Compound; Symmetry; Case; Method; Remark; Result
amorphous 1:1:2 indium-gallium-zinc oxide; -; "O atom (bonded to 2 In and 2 Zn; 3.72 Å from the defect) at an O vacancy (charge 0; the missing O was bonded to 1 Ga and 2 Zn; nearest metals Zn at 1.6 Å, Ga at 1.6 Å, Zn at 2.1 Å, Zn at 3.3 Å and Ga at 3.3 Å)"; HSE06 on r2SCAN geometries; "such values missed their lab check; a learned potential made the glass; includes a lasting rearrangement of the glass"; quadrupole coupling C_Q of ¹⁷O -3.46 MHz
GaN(10-10), with one F on each top Ga and one H on each top N, after replacing 1.0 N per nm² by 3 F each; -; 0.99 nm² cell; rev-vdW-DF2//r2SCAN+rVV10; a rebuilt layer, which a real surface needn't reach; shift of the vacuum level from the unmodified surface (against the potential deep in the slab) 0.33 eV
amorphous InZnO_x (In/Zn = 1/3); -; "O atom (bonded to 2 In and 2 Zn; 3.67 Å from the defect) at interstitial H (charge +1; as a hydroxyl; nearest metals Zn at 2.4 Å, Zn at 2.5 Å, In at 2.6 Å, In at 2.7 Å and In at 2.7 Å)"; HSE06 on r2SCAN geometries; "such values missed their lab check; a learned potential made the glass"; quadrupole coupling C_Q of ¹⁷O -3.04 MHz
FE-phase HfO₂ (Pca21) with [La] = 12.5% of cation sites, compensating [V_O] = 3.12% of O sites and the dopants filling consecutive cation c-planes one by one; -; 0 GPa, relaxed Hf₂₈La₄O₆₂ supercell, single domain, 1-axis on the long axis, 3-axis on the polarization vector as defined from cubic fluorite; r2SCAN+rVV10; "not checked against measurements; the polar phase is strongly distorted"; "piezoelectric constant e33 -0.97 C/m²; piezoelectric constant e31 -0.52 C/m²; piezoelectric constant e32 -0.83 C/m²; piezoelectric constant e15 -0.02 C/m²; piezoelectric constant e24 0.44 C/m²"
one Br atom on free-standing monolayer 1H-WS₂ with a double S vacancy spanning both faces at minimum separation; -; activated complex for permeation; HSE06-D3(BJ) on r2SCAN+rVV10 geometries; "bonds of the sheet break open; new bonds form within the sheet; an electronic state is unsure"; "net spin moment 1 μB; calculated gap between the filled and empty levels at Γ (in a periodic sheet of 79 atoms) 0.91 eV"
an O vacancy near the interface of amorphous SiO2 on monolayer MoS2; -; 6.1 Å into the amorphous SiO2 from interface 1, at a site bonded to 2 Si; r2SCAN+rVV10; "one site in one model; the same calculation in HSE06 missed its lab check"; effective correlation energy U (charge +1) -0.27 eV
Ti diffusion along the coincidence interface of Mo(110) with Ti-terminated TiN(111); -; 14:13 heterointerface supercell, azimuthal angle 0.8°, misfit strain of 0.2% and -2.7% accommodated in TiN; DFT (r2SCAN); "this method missed its lab check; an idealized interface"; "energy of the substitutional Ti above the most stable state of Ti there 0.00 eV; energy of the pair of substitutional Ti and a vacancy on Mo sites above the most stable state of Ti there 2.88 eV"
gas-phase oxidative addition Rh(EtCp) + H2O → RhH(EtCp)(OH); -; -; PW6B95-D3(BJ)//ωB97X-D3(BJ); the same calculation in ωB97M-V missed its lab check on transition metals' reaction enthalpies; reaction enthalpy at 298 K -104.9 kJ/mol
the reaction RhCl(PF3)2* → RhCl(PF3)* + PF3* on Rh(211) precovered with 11.2 H per nm²; -; 1.78 nm² cell; rev-vdW-DF2; "this method missed its lab check on clean surfaces' barriers; an earlier saddle may be higher; a reactant or product has no intact minimum"; energy of the transition state relative to the gas-phase reactant -3.32 eV
aqueous oxidation of the Si-Si bond of SiH2-SiH2 in the ring SiH2(SiH2)4 (a cluster model of amorphous silicon) by H2O2; -; explicit solvation by 3 further H2O, 1 mol/L etchant, a pathway other than the lowest identified, oxidation proceeding in one step; r2SCAN-D4/SMD//B3LYP-D4; this method missed its lab check; Gibbs energy barrier at 25 °C (largest rise from the reactants or any minimum reached first) 84.3 kJ/mol
HfN; Fm3̄m; interstitial He (Heᵢ) diffusion; DFT (r2SCAN); not checked against measurements; "migration barrier for diffusion in three dimensions (without zero-point energy) 1.10 eV; migration barrier for diffusion in three dimensions (with zero-point energy) 1.08 eV"
ordered Hf₀.₅Zr₀.₅O₂; Pc; La(Hf)–La(Zr), polar orthorhombic phase, alternating Hf/Zr (001) layers, charge state 0; DFT (r2SCAN); such values missed their lab check; "initial-state O 1s binding-energy shift from the perfect crystal (one atom 1.6 Å from the defect's centre) -0.40 eV; initial-state O 1s binding-energy shift from the perfect crystal (one atom 1.7 Å from the defect's centre) -0.43 eV; initial-state O 1s binding-energy shift from the perfect crystal (one atom 2.5 Å from the defect's centre) -0.28 eV; initial-state O 1s binding-energy shift from the perfect crystal (one atom 2.9 Å from the defect's centre) -0.24 eV; initial-state O 1s binding-energy shift from the perfect crystal (mean over 2 atoms 3.0 Å from the defect's centre) -0.32 eV; initial-state O 1s binding-energy shift from the perfect crystal (one atom 3.1 Å from the defect's centre) -0.11 eV"
Co(EtCp)2 adsorbed on Si-terminated CoSi2(111) precovered with 2.7 N(CH3)2 per nm²; -; surface cell area 1.49 nm²; RPBE//rev-vdW-DF2; the same calculation in rev-vdW-DF2 missed its lab check on clean surfaces; adsorption energy (negative if bound) 0.59 eV
bare Mo(110); -; "band of the skeletal bend at N bonded to two C and two Mo (mixed with the skeletal bend at Mo bonded to 10 Mo and N; one mode per cell) at the reacting site after the step SiH3(NiPr2) → SiH3* + NiPr2*, 1.1 nm² cell"; DFT-PBEsol; "not checked against measurements; the product may have lower forms"; infrared intensity (per cell, field normal to the surface) 0.0 km/mol
gas-phase dissociative electron attachment e⁻ + Hf(OMe)3(OSiMe3) → Hf(OMe)3⁻ + OSiMe3; -; -; ωB97M-V//ωB97X-D3(BJ); not checked against measurements; thermochemical threshold energy at 0 K 5.66 eV
Ir(hfac)(CO)2 adsorbed on Ir(211) precovered with 2.2 B per nm²; -; 1.82 nm² cell, hfac: hexafluoroacetylacetonate; rev-vdW-DF2; this method missed its lab check on clean surfaces; adsorption energy (negative if bound) -3.34 eV
Li/B co-doped rocksalt ZnO with 8.33% Li and 8.33% B on the cation sites; -; fully relaxed Zn₄₀Li₄B₄O₄₈ supercell, one special quasi-random structure; DFT (r2SCAN); the same calculation in r2SCAN+rVV10 missed its lab check; energy relative to the wurtzite phase 176.4 meV per formula unit
α-Al₂O₃; R3̄c; Cl(O)–Zn(Al), charge +1, spin 1/2, about C1 symmetry, nucleus: Al with 5 O at 1.78 to 2.03 Å and 1 Cl at 2.25 Å, 2.03 Å from the atom with the most spin; DD-PBE0 on HSE06 geometries; -; net spin on the atom (in its Voronoi cell) -0.006 electrons
the reaction Al(CH3)2Cl* + Ti(CH3)Cl3* → Al(CH3)2Cl2* + Ti(CH3)Cl2* on Al-terminated Al3Ti(110); -; -; rev-vdW-DF2; further bonds break past the saddle; "Ti-Cl distance in the transition state (breaking bond) 3.42 Å; Al-Cl distance in the transition state (forming bond) 2.79 Å; magnitude of the transition state's imaginary frequency (rigid slab) 71 cm-1; net Bader charge on the adsorbate in the transition state -2.65 e; zero-point correction to the forward barrier -0.01 eV"
γ-polytype InSe (R3m) where Cl occupies 2% of the Se sites, dopant density 3.4 × 10²⁰ cm⁻³; -; bulk layered solid, neutral supercell doping, In-bonded site (3 neighbors) in the +z half of its layer, frozen undoped r2SCAN+rVV10 lattice, scalar-relativistic (no SOC); TASK on r2SCAN+rVV10 geometries; "the same calculation in HSE06 missed its lab check; the band is ill-defined at some k-points; the sampled k-points may miss some valleys"; "optical effective mass of the electrons 0.404 m_e; unscreened plasma energy 1.08 eV"
monoclinic ZrO2; P21/c; F on O's site, on the O site with 3 Zr neighbours at a mean 2.09 Å, net spin 0 μB at charge +1 and 1 μB at charge 0; DD-r2SCAN; -; "mass-weighted displacement ΔQ between the charge states (+1/0) 1.68 amu^½ Å; largest displacement of an atom between the charge states (+1/0) 0.19 Å"
O-covered Pt(111) (0.25 ML, fcc sites, 2×2); -; "surface Pt atom (bonded to 9 Pt, and to C of the adsorbate; 1.0 Å below the adsorbate-free surface's top heavy atom; one of 2 alike) beside the adsorbed product of the step Ru(dmbd)(CO)3 → Ru(dmbd)(CO)2* + CO* (dmbd = 2,3-dimethylbutadiene), surface concentration Γ = 0.94 nm⁻²"; r2SCAN+rVV10; "the program warned about the relaxation's electronic state; the product may have lower forms"; "shortest bond length Pt-Pt 2.77 Å; longest bond length Pt-Pt 2.92 Å; bond length Pt-C (to the adsorbate) 2.03 Å"
Ru(0001) with one hcp-bound O atom per four top-layer Ru atoms (2×2 periodicity); -; "surface Ru atom (bonded to O and 9 Ru, and to 2 C and Co of the adsorbate; 1.0 Å below the adsorbate-free surface's top heavy atom) beside reacted dicobalt hexacarbonyl tert-butylacetylene (split into C12H9Co2O6 (on O and Ru) and H (on Ru)), surface concentration Γ = 0.57 nm⁻²"; r2SCAN+rVV10; other products may be lower; "bond length Ru-O 2.04 Å; shortest bond length Ru-Ru 2.68 Å; longest bond length Ru-Ru 2.83 Å; shortest bond length Ru-C (to the adsorbate) 2.16 Å; longest bond length Ru-C (to the adsorbate) 2.22 Å; bond length Ru-Co (to the adsorbate) 2.66 Å"
a shorted capacitor of polar (Pca21) Hf0.5Zr0.5O2 (111) between Rh(111) electrodes; -; 6 cation planes thick, ordered alloy, fcc Rh strained to fit the film, abrupt single-domain model, polarization counted from cubic fluorite, with 1/2 O added for each outermost cation at its top interface, polarized away from the top interface; PBEsol on r2SCAN+rVV10 geometries; not checked against measurements; shift of the top interface's electron barrier from the stoichiometric interface's 0.51 eV